Calculated properties

We ran GGA-PBEsol on a Sn atom occupying an In lattice site (site 3 of 3) in Au$_{5}$Ag$_{6}$In$_{3}$ in No. 156 (with 11.1% tin) and found that its near-Fermi-level density of states (DOS, window half-width ≈ 0.4 eV) is 0.289 states/eV per atom.

We ran HSE12s on a neutral Cu vacancy in Ag5Cu2 in C2/m (35-atom cell) and found that its near-Fermi-level density of states (DOS, window half-width ≈ 0.4 eV) is 0.235 states/eV per atom.

When an Au atom occupying a Pt lattice site (site 1 of 3) in V$_{2}$RhPt$_{5}$ in No. 55 (site fraction 1/20) is calculated with GGA-PBEsol, the near-Fermi-level density of states (DOS, window half-width ≈ 0.4 eV) is 1.030 states/eV per atom, the spin polarisation near the Fermi level is 57.69 %, the net magnetic moment of the simulation cell (spin only) is 7.856 μB and the maximum site-projected spin moment is 1.247 μB.

When a neutral Zr vacancy in Sc$_{2}$ZrAl$_{6}$ in No. 191 (54 atoms/cell) is calculated with GGA-PBEsol, the near-Fermi-level density of states (DOS, window half-width ≈ 0.4 eV) is 0.393 states/eV per atom.

We ran GGA-PBEsol on a Zr atom occupying a vanadium lattice site (12-fold site) in V$_{3}$Mo$_{3}$B$_{4}$ in No. 5 (site fraction 1/9) and found that its near-Fermi-level density of states (DOS, window half-width ≈ 0.4 eV) is 0.449 states/eV per atom.

When a neutral Fe vacancy in YFePdSi$_{2}$ in No. 119 (25 atoms/cell) is calculated with HSEsol, the near-Fermi-level density of states (DOS, window half-width ≈ 0.4 eV) is 0.289 states/eV per atom.

When a Mg atom occupying a Bi lattice site in PtAgBi$_{2}$ in No. 164 (site fraction 1/18) is calculated with r²SCAN, the near-Fermi-level density of states (DOS, window half-width ≈ 0.4 eV) is 0.344 states/eV per atom.

We ran TASK on a Sb atom occupying a Sn lattice site in Ti$_{2}$Sn in No. 194 (with 12.5% antimony) and found that its near-Fermi-level density of states (DOS, window half-width ≈ 0.4 eV) is 0.750 states/eV per atom.

When WPt$_{14}$Pd in No. 123 is calculated with r2SCAN-L, the near-Fermi-level density of states (DOS, window half-width ≈ 0.4 eV) is 1.210 states/eV per atom.

When a Si atom occupying a Pt lattice site in L12 Fe$_{3}$Pt in No. 221 (site fraction 1/8) is calculated with GGA-PBEsol, the near-Fermi-level density of states (DOS, window half-width ≈ 0.4 eV) is 1.250 states/eV per atom, the spin polarisation near the Fermi level is -18.63 % and the maximum site-projected spin moment is 2.563 μB.

When a Sn atom occupying a Si lattice site in dihafnium silicide (Hf$_{2}$Si) in No. 140 (site fraction 1/8) is calculated with MS1, the near-Fermi-level density of states (DOS, window half-width ≈ 0.4 eV) is 0.447 states/eV per atom.

When an Al atom occupying a Nb lattice site in C15 NbCr$_{2}$ in No. 227 (site fraction 1/8) is calculated with HSE, the near-Fermi-level density of states (DOS, window half-width ≈ 0.4 eV) is 0.516 states/eV per atom.

We ran HSE03 on a Ge atom occupying a Ni lattice site in HfNi$_{2}$Si$_{2}$ in No. 139 (site fraction 1/10) and found that its near-Fermi-level density of states (DOS, window half-width ≈ 0.4 eV) is 0.283 states/eV per atom.

When a Hf atom occupying a Mo lattice site in β-molybdenum diboride (site fraction 1/8) is calculated with r²SCAN, the near-Fermi-level density of states (DOS, window half-width ≈ 0.4 eV) is 0.258 states/eV per atom.

When a Ga atom occupying a Ge lattice site (site 2 of 4) in Sn$_{3}$Ge$_{4}$ in No. 166 (site fraction 1/24) is calculated with r²SCAN, the near-Fermi-level density of states (DOS, window half-width ≈ 0.4 eV) is 0.117 states/eV per atom.

We ran r²SCAN on neutral Mn on the Co site (site 1 of 4) in V$_{2}$MnCo$_{9}$ in No. 123 (48 atoms/cell) (remark: doubtful) and found that its near-Fermi-level density of states (DOS, window half-width ≈ 0.4 eV) is 0.794 states/eV per atom, its spin polarisation near the Fermi level is -64.26 %, its net magnetic moment of the simulation cell (spin only) is 54.42 μB and its maximum site-projected spin moment is 3.565 μB.